Computed values

Mo2Cr3Fe (R-3m), at 12 GPa | DFT-PBEsol | lowest zone-center optical phonon frequency (negative if imaginary) 150.4 cm^-1
hexagonal InGaO3 (P63/mmc, no. 194) | DFT-r2SCAN | lowest zone-center optical phonon frequency (negative if imaginary) 86.81 cm^-1
BaNiF6 (R-3) | DFT-r2SCAN | lowest zone-center optical phonon frequency (negative if imaginary) 27.63 cm^-1 | orientationally averaged electronic relative permittivity εr,∞ 2.863 | polarization-averaged long-wavelength refractive index 1.692
ordered Sn0.125Ge0.125Si0.75 (Pmm2, no. 25), +1.5% shear strain between [010] and [001] | DFT-PBEsol | lowest zone-center optical phonon frequency (negative if imaginary) 68.27 cm^-1
tetradymite-type Sb2SeTe2, +6.75% shear strain between [1-100] and [0001] | rVV10 | lowest zone-center optical phonon frequency (negative if imaginary) 39.12 cm^-1
Mg6Al2N (Fm-3m), on the lattice of Mg6In2N | WC | lowest zone-center optical phonon frequency (negative if imaginary) 121.2 cm^-1
cadmium selenide (R3m, no. 160), -1% uniaxial strain along [1-100] | Stillinger-Weber (force field) | lowest zone-center optical phonon frequency (negative if imaginary) 40.99 cm^-1
Cu2CdSnS2Se2 (C2, no. 5), -0.75% biaxial strain in the (001) plane | PET-OMAD-S (machine-learned potential) | lowest zone-center optical phonon frequency (negative if imaginary) 49.70 cm^-1